Simulation summary

When the reaction O-H* + GeCl4 + H2O → O-GeCl3* + HCl + H2O (first ligand exchange) on SiO2(101) (α-cristobalite, 4.9 single silanols/nm²) (periodic cell with a 1.63 nm² cross section) is calculated with HSE06-D3(BJ)//r2SCAN+rVV10 with a ωB97M-V cluster correction (remark: r2SCAN+rVV10 missed its lab check on barriers; a higher saddle may lie on the way; a lower path may exist), the E(TS) − E(adsorbed reactants) is 0.78 eV, the ETS relative to the separated reactants is -0.48 eV, the reverse reaction barrier, measured from an intermediate is 0.39 eV and the overall kinetic barrier (largest E_later − E_earlier over all pairs of states, counting desorption) is 1.21 eV.
When the etch step (*Ge)2(*GeH)Ge(SH) + HF(g) + HF(g) → (*Ge)2(*GeH)GeF + HF(g) + H2S(g) (HF replacing SH, with a second HF as the proton's relay) on Ge(100)-(2×1), with one SH and one H on each dimer, and every SH on the same side of the row (at a site where one Ge atom starts bonded to S at 2.26, Ge at 2.45, Ge at 2.46, Ge at 2.50 Å, 1.28 nm² cell) is calculated with ωB97M-V//r2SCAN+rVV10 with a CCSD(T) cluster correction (remark: r2SCAN+rVV10 missed its lab check on barriers), the forward activation barrier starting from the adsorbed reactant is 1.24 eV and the overall barrier height with desorption, max(Ej − Ei) for state j after state i is 1.24 eV.